DFT results

At the ωB97M-V/SMD//B3LYP-D4 with no outer waters level, aqueous [Sn(H3SiO4)2(H2O)2] (seesaw, singlet, ligand bound by 2 O, protonated at O ×6; ligand, in any protonation state: silicate) shows a Wiberg bond order from Sn to the ligand's O of 0.56, a lowest Wiberg bond order from Sn to water of 0.17 and a highest Wiberg bond order from Sn to water of 0.18.